Simulation summary

the 180° domain wall on (11-20) in wurtzite SiC (the armchair inversion boundary, at +4% biaxial strain across the polar axis) was studied in HSE06 on r2SCAN+rVV10 geometries (remark: not checked against measurements), where its wall energy equals 444 mJ/m² and its domain-wall sideways-motion barrier per unit area (entire wall advancing one step) equals 511.1 mJ/m².
the head-to-tail 90° (101) wall in oIII-phase (Pca21) ZrO$_{2}$ (a twin that exchanges a and c, by the operation (c,b,a)) was studied in DFT-PBEsol (remark: not checked against measurements), where its wall energy equals 353.7 mJ/m², its areal energy barrier for the whole domain wall to move by one step, oxygen not leaving its cation tetrahedron equals 134.6 mJ/m² and its polarization change across the domain wall, O staying in its cation tetrahedron equals 75.6 μC/cm².
the 180-degree domain wall lying in (010) in ferroelectric Pca21 Hf$_{0.944}$Ti$_{0.056}$O$_{2}$ (tetragonal mode unchanged in sign across the wall, no offset between polar layers, one random occupation of a 216-site cell) was studied in HSE06 on r2SCAN+rVV10 geometries (remark: not checked against measurements), where its wall energy equals 318 mJ/m² and its mean barrier for the wall to move one step, held flat (with oxygen staying in its cation tetrahedron) equals 72 mJ/m².
wurtzite GaN, 180° domain wall, (10-10) wall plane (IDB*, zigzag orientation, biaxial strain ε = -1% in the plane normal to [0001]) was studied in HSE06 on r2SCAN+rVV10 geometries (remark: not checked against measurements), where its wall energy equals 328.6 mJ/m² and its domain-wall sideways-motion barrier per unit area (entire wall advancing one step) equals 598.2 mJ/m².
the 180° domain wall on (010) in polar orthorhombic (Pca21) Hf0.5Zr0.5O2 (with the tetragonal pattern reversed and the polar layers in register, which is locally Pbca, cations ordered in planes that alternate along c, at -1% biaxial strain across the polar axis) was studied in LDA on r2SCAN+rVV10 geometries (remark: not checked against measurements), where its wall energy equals -48.5 mJ/m² and its areal energy barrier for the whole domain wall to move by one step, oxygen not leaving its cation tetrahedron equals 464.2 mJ/m².
the 180° domain wall on (31-40) in wurtzite BeO (an IDB* with a kink every 3½ cells, whose step moves those kinks, at +2% biaxial strain across the polar axis) was studied in DFT-r2SCAN (remark: not checked against measurements), where its wall energy equals 217.7 mJ/m², its domain-wall sideways-motion barrier per unit area (entire wall advancing one step) equals 128.6 mJ/m² and its polarisation change across the domain wall equals 237.2 μC/cm².
Within PBEsol on r2SCAN+rVV10 geometries, the 180-degree domain wall lying in (010) in ferroelectric Pca21 Zr$_{0.750}$Ti$_{0.250}$O$_{2}$ (phase flip of the tetragonal pattern, polar layers coincident across the wall, Pbca-like local stacking, a single random decoration of 168 lattice sites) (remark: not checked against measurements) is found to have a wall energy of 23 mJ/m² and a mean barrier for the wall to move one step, held flat (with oxygen crossing the cation plane) of 197 mJ/m².
wurtzite BN, 180° domain wall, (10-10) wall plane (IDB*, zigzag orientation, biaxial strain ε = +2% in the plane normal to [0001]) was studied in LDA on r2SCAN+rVV10 geometries (remark: not checked against measurements), where its wall energy equals 797.2 mJ/m² and its domain-wall sideways-motion barrier per unit area (entire wall advancing one step) equals 1599.1 mJ/m².
Within HSE06 on r2SCAN+rVV10 geometries, wurtzite ZnSe, 180° domain wall, (21-30) wall plane (IDB* structure, kink-kink separation 2.5 cells, kink-mediated wall motion using the existing kinks, ε$_{biax}$ = -3% (⊥ polar axis)) (remark: not checked against measurements) is found to have a wall energy of 177.8 mJ/m² and a domain-wall sideways-motion barrier per unit area (entire wall advancing one step) of 95.2 mJ/m².
Within LDA on r2SCAN+rVV10 geometries, wurtzite Al$_{0.083}$Ga$_{0.917}$N, 180° domain wall, (10-10) wall plane (IDB* (zigzag) domain wall, one random supercell of 216 sites, no configurational averaging) (remark: not checked against measurements) is found to have a wall energy of 335 mJ/m² and an average activation energy per unit wall area for moving a flat domain wall by one step of 567 mJ/m².
Within DFT-r2SCAN, the 180° domain wall on (010) in polar orthorhombic (Pca21) HfO2 (with the tetragonal pattern reversed and the polar layers in register, which is locally Pbca, strained across the polar axis by 0% along a and -1.5% along b) (remark: not checked against measurements) is found to have a wall energy of -45.5 mJ/m², a DW motion barrier, whole wall one step, O crossing the cation plane of 222.9 mJ/m² and a ΔP across the wall, with O crossing the cation plane of 137.4 μC/cm².
Within DFT-r2SCAN, wurtzite MgS, 180° domain wall, (11-20) wall plane (armchair inversion domain boundary) (remark: not checked against measurements) is found to have a wall energy of 97.1 mJ/m², a domain-wall sideways-motion barrier per unit area (entire wall advancing one step) of 104.1 mJ/m² and a polarisation change across the domain wall of 108.9 μC/cm².
the 180° domain wall on (11-20) in R3c LiTaO3 (the Y wall, at +1% biaxial strain across the polar axis) was studied in LDA on r2SCAN+rVV10 geometries (remark: not checked against measurements), where its wall energy equals 59 mJ/m² and its domain-wall sideways-motion barrier per unit area (entire wall advancing one step) equals 21.3 mJ/m².
Within r2SCAN+rVV10, the 180° domain wall on (10-10) in wurtzite Ga0.870B0.130N (the zigzag inversion boundary IDB*, one random arrangement of 216 sites) (remark: not checked against measurements) is found to have a wall energy of 335 mJ/m² and an average activation energy per unit wall area for moving a flat domain wall by one step of 617 mJ/m².
wurtzite Al$_{0.500}$Mg$_{0.250}$Ti$_{0.250}$N, 180° domain wall, (10-10) wall plane (IDB* (zigzag) domain wall, one random supercell of 216 sites, no configurational averaging) was studied in LDA on r2SCAN+rVV10 geometries (remark: not checked against measurements), where its wall energy equals 162 mJ/m² and its average activation energy per unit wall area for moving a flat domain wall by one step equals 262 mJ/m².
wurtzite Al$_{0.667}$Ga$_{0.333}$N, 180° domain wall, (21-30) wall plane (IDB* with kinks 2.5 u.c. apart, migration step = shift of the existing kinks, one random sample, N = 216 sites) was studied in r2SCAN+rVV10 (remark: not checked against measurements), where its wall energy equals 340 mJ/m².
wurtzite AlN, 180° domain wall, (21-30) wall plane (kinked IDB*, kink spacing 2½ cells, migrating by kink motion) was studied in DFT-r2SCAN (remark: not checked against measurements), where its wall energy equals 278.4 mJ/m², its domain-wall sideways-motion barrier per unit area (entire wall advancing one step) equals 201.0 mJ/m² and its polarisation change across the domain wall equals 269.3 μC/cm².
wurtzite CuI, 180° domain wall, (21-30) wall plane (kinked IDB*, kink spacing 2½ cells, migrating by kink motion) was studied in DFT-r2SCAN (remark: not checked against measurements), where its wall energy equals 29.8 mJ/m², its domain-wall sideways-motion barrier per unit area (entire wall advancing one step) equals 45.0 mJ/m² and its polarisation change across the domain wall equals 52.3 μC/cm².
Within r2SCAN+rVV10, wurtzite CdSe, 180° domain wall, (11-20) wall plane ((11-20) armchair IDB, ε$_{xx}$ = ε$_{yy}$ = +3% with z ∥ c) (remark: not checked against measurements) is found to have a wall energy of 93.1 mJ/m², a domain-wall sideways-motion barrier per unit area (entire wall advancing one step) of 69.6 mJ/m², a depinning field for rigid motion of the whole domain wall at 0 K of 15 MV/cm and a polarisation change across the domain wall of 88.8 μC/cm².
Within r2SCAN on r2SCAN+rVV10 geometries, the 180° domain wall on (10-10) in wurtzite Al0.870Sc0.130N (the zigzag inversion boundary IDB*, one random arrangement of 216 sites) (remark: not checked against measurements) is found to have a wall energy of 200 mJ/m² and an average activation energy per unit wall area for moving a flat domain wall by one step of 504 mJ/m².
Within HSE06 on r2SCAN+rVV10 geometries, the 180° domain wall on (10-10) in wurtzite Al0.167Sc0.417Ga0.417N (the zigzag inversion boundary IDB*, one random arrangement of 216 sites) (remark: not checked against measurements) is found to have a wall energy of 174 mJ/m² and an average activation energy per unit wall area for moving a flat domain wall by one step of 276 mJ/m².
the 180° domain wall on (21-30) in wurtzite Al0.954Sc0.046N (an IDB* with a kink every 2½ cells, whose step moves those kinks, one random arrangement of 216 sites) was studied in r2SCAN on r2SCAN+rVV10 geometries (remark: not checked against measurements), where its wall energy equals 252 mJ/m².
wurtzite Al$_{0.833}$Gd$_{0.167}$N, 180° domain wall, (10-10) wall plane (IDB* (zigzag) domain wall, one random supercell of 216 sites, no configurational averaging) was studied in PBEsol on r2SCAN+rVV10 geometries (remark: not checked against measurements), where its wall energy equals 182 mJ/m² and its average activation energy per unit wall area for moving a flat domain wall by one step equals 460 mJ/m².
Within LDA on r2SCAN+rVV10 geometries, wurtzite Al$_{0.333}$Sc$_{0.333}$Ga$_{0.333}$N, 180° domain wall, (10-10) wall plane (IDB* (zigzag) domain wall, one random supercell of 216 sites, no configurational averaging) (remark: not checked against measurements) is found to have a wall energy of 193 mJ/m² and an average activation energy per unit wall area for moving a flat domain wall by one step of 337 mJ/m².